Calculated properties

r²SCAN+SOC predicts that Mg3Pd2In [P4/mmm] has a volume of 18 Å³/atom. r²SCAN gives neutral Ti_Al in CuAlTiS₄ [Imma] (28-atom cell, from the pure elements) a formation energy of -1.2 eV. vdW-DF2 gives neutral V_N in Ti₃AlN₂ MAX phase (48-atom cell, from the pure elements) (remark: doubtful: it includes the strain energy of another functional's geometry) a formation energy of 3.4 eV. DFT-LDA gives a (112̄0)-oriented Co₅Cu₂ surface [R3̄m] (3.7 Å film) a work function of 4.4 eV. HSE gives WMoGe2Si2 [P4/mmm] a density of states within about 0.4 eV of the Fermi level of 0.091 states/eV per atom. rVV10 gives Sb_Se (site 2 of 2) in Sn₄PtS₈Se₂ [Cm] (1 in 4) a computed gap between filled and empty levels of 0.000 eV. GGA-PBEsol gives a (0001)-oriented WCuAl surface [P3₁12] (4.2 Å film) a surface energy of 1.8 J/m2. r²SCAN predicts that the (100) surface of Ti7Rh [Immm] (6.1 Å film) has a mean distance to the nearest neighbour of 2.606 Å, a distance between the film's outermost nuclei of 4.488 Å and a shortest distance between two atoms of 2.443 Å. mBEEF gives the (101) surface of SrMnSb2 [P4/nmm] (12.2 Å film) (remark: not the ground state; doubtful: it includes the strain energy of another functional's geometry) a surface energy of 0.7 J/m2. MS1 gives Hf₉Zr₁₃Ta₂N₂₄ [P3] (far pair) a density of states within about 0.4 eV of the Fermi level of 0.265 states/eV per atom. Experimentally, AgInS2 (I-42d) has a band gap of 1.87 eV (chalcopyrite, direct). r²SCANh gives tetragonal silver indium sulfide a computed widest gap near the Fermi level of 1.428 eV and a computed gap between filled and empty levels of 1.428 eV. HSE predicts that a (100)-oriented YRhBi₂ surface [P4/nmm] (4.5 Å film) (remark: doubtful) has a computed smallest direct gap of 0.347 eV. r²SCAN predicts that K₄BiSb₃S₄Se₄ [Cm] (remark: doubtful) has a hole mass (harmonic mean over directions) of 1.097 m_e. SG4 predicts that Be2SiCN4 [I-4] has a volume of 7 Å³/atom. GGA-PBEsol gives TiNbAu [P4/nmm] a density of states within about 0.4 eV of the Fermi level of 0.879 states/eV per atom. PET-OMat-S (machine-learned potential) predicts that a (001)-oriented LaPd₄Ge₂ surface [P4₂/mnm] (3.9 Å film) has a surface energy of 1.2 J/m2.